r2SCAN+rVV10 predicts that Sb at the Se position in Ga$_3$AlSeTe$_5$ in Cm, monoclinic (1 out of 5) (remark: doubtful: it includes the strain energy of another functional's geometry) has an energy of substitution of 1.52 eV. DFT-PBEsol predicts that Ge substituting for Si in HfTa2WSi2 in Fmm2 (1 in 12) has an energy of substitution of 0.77 eV. N12 predicts that Pd substituting for Co in CsCl-type CoSi in Pm-3m (1 in 16) has an energy of substitution of 0.97 eV. MACE-MPA-0 (machine-learned potential) gives Ta at the Ti position in ordered inverse spinel Zn$_2$TiO$_4$ (1 out of 4) an energy of substitution of 0.74 eV. vdW-DF3-opt1 predicts that Pb at the Si position in Ca$_2$Pd$_6$Si in R$\bar{3}$m, rhombohedral (1 out of 4) (remark: doubtful: it includes the strain energy of another functional's geometry) has an energy of substitution of 2.74 eV. PET-OMAD-S (machine-learned potential) gives Ba at the La position in La$_2$Pt$_3$GaSi$_4$ in C222, orthorhombic (1 out of 6) an energy of substitution of 1.46 eV. DFT-PBEsol predicts that Sb at the Ti position in B11 TiAg (1 out of 16) has an energy of substitution of -0.32 eV. PET-OMat-S (machine-learned potential) gives Mg substituting for Co in Heusler Co2MnGa in Fm-3m (1 in 16) an energy of substitution of 1.16 eV. PET-OMat-S (machine-learned potential) gives Ba at the Zr position in 1T-ZrTe$_2$ in P$\bar{3}$m1, trigonal (1 out of 9) (remark: doubtful: it includes the strain energy of another functional's geometry) an energy of substitution of 1.16 eV. vdW-DF3-opt1 gives In at the Ga position in Sr$_3$Ga$_2$P$_4$ in C2/c, monoclinic (1 out of 8) (remark: doubtful: it includes the strain energy of another functional's geometry) an energy of substitution of 0.43 eV. hybrid DFT (HSE06) predicts that Sn substituting for Bi (site 2 of 2) in Sr3BiO6 in R-3 (1 in 4) (remark: doubtful: it includes the strain energy of another functional's geometry) has an energy of substitution of 0.20 eV. optB86b-vdW gives Ti at the Zr position (site 3 of 3) in Zr$_5$Ru in P4/mmm, tetragonal (1 out of 20) (remark: doubtful: it includes the strain energy of another functional's geometry) an energy of substitution of 0.24 eV. TM predicts that Si at the As position (site 1 of 2) in Ga$_2$Al$_2$PAs$_3$ in Fmm2, orthorhombic (1 out of 12) (remark: doubtful: it includes the strain energy of another functional's geometry) has an energy of substitution of 1.89 eV. r2SCAN+rVV10 gives Fe substituting for Cr (site 2 of 2) in MgCr4S8 in R-3m (1 in 8) an energy of substitution of 1.34 eV. MS1 predicts that Pb substituting for Al in HfFePdAl in I-4m2 (1 in 8) (remark: doubtful: it includes the strain energy of another functional's geometry) has an energy of substitution of 1.62 eV. DFT-PBEsol predicts that In at the Pd position (13-fold site) in La$_2$Rh$_2$Pd$_4$B in P4/mmm, tetragonal (1 out of 16) has an energy of substitution of 0.82 eV.